First-principles data

Ag5F3Br2 (space group #12), (100) surface plane, thickness t = 5.1 Å; HSE06+BSE; lowest direct exciton binding energy: 1.244 eV; spectral position of the lowest-energy bright exciton: 1.454 eV
LiOH (space group #40); HSE06+BSE; lowest direct exciton binding energy: 1.140 eV; spectral position of the lowest-energy bright exciton: 5.416 eV; refractive index at λ = 589 nm from the Bethe–Salpeter equation: 1.617 [experiment: LiOH (P4/nmm): refractive index 1.464]
SnC2N4 (space group #224); HSE06+BSE; lowest direct exciton binding energy: 1.774 eV; spectral position of the lowest-energy bright exciton: 4.011 eV; absorption edge at α = 10 μm⁻¹: 3.847 eV; optical reflectivity at a wavelength of 589 nm: 7.191 %; refractive index at 589 nm: 1.733
Na4H8InBO8Cl2 (space group #115); G0W0+BSE; lowest direct exciton binding energy: 1.265 eV; spectral position of the lowest-energy bright exciton: 5.862 eV; refractive index at λ = 589 nm from the Bethe–Salpeter equation: 1.580
InAl2AsSb2 (space group Imm2), (010) surface, 6.5 Å film; HSE06+BSE; lowest direct exciton binding energy: 0.531 eV
ordered K0.5Rb0.5SeO4F (space group #1); HSE06+BSE; lowest direct exciton binding energy: 4.467 eV; spectral position of the lowest-energy bright exciton: 4.093 eV
BaHfP2O8 (space group #12); HSE06+BSE; lowest direct exciton binding energy: 1.312 eV; spectral position of the lowest-energy bright exciton: 5.725 eV; refractive index at λ = 589 nm from the Bethe–Salpeter equation: 1.772
ScAl3N4 (space group P-43m); HSE06+BSE; lowest direct exciton binding energy: 0.515 eV; refractive index at λ = 589 nm from the Bethe–Salpeter equation: 2.363
ZnPS3 (space group #148), nanosheet, number of layers: 1; HSE06+BSE; lowest direct exciton binding energy: 0.879 eV
ScSH (space group #187), (11-20) surface plane, thickness t = 3.5 Å; HSE06+BSE; lowest direct exciton binding energy: 0.858 eV
WMoSSe3 (space group P21/m), sheet, 1 layer; HSE06+BSE; lowest direct exciton binding energy: 0.505 eV; spectral position of the lowest-energy bright exciton: 1.666 eV
calcium magnesium fluoride (Ca3MgF8) (space group #71); HSE06+BSE (remark: doubtful: differences from other cells or methods may come from unequal k-meshes, smearings or other settings); lowest direct exciton binding energy: 1.617 eV; spectral position of the lowest-energy bright exciton: 7.512 eV
La2SeS3 (space group Imm2); G0W0+BSE (remark: doubtful); lowest direct exciton binding energy: 0.303 eV; refractive index at λ = 589 nm from the Bethe–Salpeter equation: 2.528
β-RbCuC2, (110) surface plane, thickness t = 6.3 Å; HSE06+BSE; lowest direct exciton binding energy: 1.845 eV; spectral position of the lowest-energy bright exciton: 1.681 eV
ScCuSe2 (space group P3m1), (11-20) surface, 3.9 Å film; HSE06+BSE; lowest direct exciton binding energy: 1.108 eV; spectral position of the lowest-energy bright exciton: 1.561 eV
calcium silver sulfide (CaAg2S2) (space group #164), (11-20) surface plane, thickness t = 4.1 Å; HSE06+BSE; lowest direct exciton binding energy: 0.967 eV; spectral position of the lowest-energy bright exciton: 1.205 eV